Simulation summary

Task: estimate the r2SCAN meta-GGA result for Sr23YZr4O32 (Cmmm, No. 65).
Answer: bulk modulus 89 GPa

Task: estimate the r2SCAN+rVV10 result for CuAl3P2Se2 (P-4m2, No. 115).
Answer: bulk modulus 83 GPa

Q: What does r2SCAN meta-GGA give for Pr2Pd21P6 (Fm-3m, No. 225)?
A: The bulk modulus is 166 GPa.

Q: What does r2SCAN meta-GGA give for CaBeO2 (I-42d)?
A: The bulk modulus is 137 GPa.

Q: What does r2SCAN meta-GGA give for Ba6GeO8 (Fm-3m, No. 225)?
A: The bulk modulus is 82 GPa.

Task: estimate the r2SCAN meta-GGA result for Y2Ti3O9 (Pnma).
Answer: bulk modulus 184 GPa

Task: estimate the r2SCAN+rVV10 result for hexagonal ZnSe.
Answer: bulk modulus 68 GPa
Experiment gives ZnSe (F-43m) a bulk modulus of 62.5 GPa.

Q: What does r2SCAN+rVV10 give for rhombohedral K2Sn2O3 (R-3m)?
A: The bulk modulus is 36 GPa.

Task: estimate the r2SCAN+rVV10 result for PtTl2 (I4/mcm, No. 140).
Answer: bulk modulus 84 GPa

Task: estimate the r2SCAN meta-GGA result for La2NiP (Cmcm, No. 63).
Answer: bulk modulus 57 GPa

Task: estimate the r2SCAN+rVV10 result for pyrochlore Y2Hf2O7.
Answer: bulk modulus 186 GPa

Q: What does r2SCAN meta-GGA give for Li2AgIn2 (R-3m, No. 166)?
A: The bulk modulus is 49 GPa.

Q: What does r2SCAN meta-GGA give for Ru3Os (P6_3/mmc, No. 194)?
A: The bulk modulus is 362 GPa.

Q: What does r2SCAN meta-GGA give for TiW15Rh48 (Fmm2, No. 42)?
A: The bulk modulus is 309 GPa.

Q: What does r2SCAN+rVV10 give for CdZr(AsO4)2 (C2/m, No. 12)?
A: The bulk modulus is 67 GPa.

Task: estimate the r2SCAN+rVV10 result for RbCu2TaTe4 (Ama2, No. 40).
Answer: bulk modulus 24 GPa

Task: estimate the r2SCAN meta-GGA result for LiPd6Te (I4/mmm, No. 139).
Answer: bulk modulus 143 GPa

Task: estimate the r2SCAN meta-GGA result for Cu3AsSe4 (I-42m).
Answer: bulk modulus 69 GPa

Q: What does r2SCAN meta-GGA give for ScInSn (Cmcm, No. 63)?
A: The bulk modulus is 68 GPa.

Task: estimate the r2SCAN+rVV10 result for NaRhSe2 (R-3m, No. 166).
Answer: bulk modulus 63 GPa

Q: What does r2SCAN+U give for Ni2NbBO6 (Pnma, No. 62)?
A: The bulk modulus is 194 GPa.

Task: estimate the r2SCAN meta-GGA result for YNiC2 (Amm2, No. 38).
Answer: bulk modulus 166 GPa

Task: estimate the r2SCAN meta-GGA result for W5Al (Cmmm).
Answer: bulk modulus 272 GPa

Task: estimate the r2SCAN meta-GGA result for LiBiSiO4 (Pna2_1, No. 33).
Answer: bulk modulus 70 GPa